{"compound": "K2SiO3", "space_group": "P21/c", "method": "PET-OMATPES (a learned potential that was trained on r2SCAN), at its own relaxed structure and not DFT's", "formation enthalpy [eV atom⁻¹]": -2.55, "measured": "K2SiO3 (phase not stated): formation enthalpy = -1548.1 kJ/mol (single crystal, 298.15 K, HF solution calorimetry)"}
{"compound": "AlB2-type LuB2", "system": "geometry: r2SCAN", "method": "RPA", "formation enthalpy [eV atom⁻¹]": -0.64}
{"compound": "rock-salt EuTe", "method": "HSE06+D3", "high-frequency relative permittivity": 7.13, "measured": "electronic permittivity = 5.75"}
{"compound": "zinc-blende CuF", "method": "revPBE+D3", "magnetization M [μB per atom]": 0.00}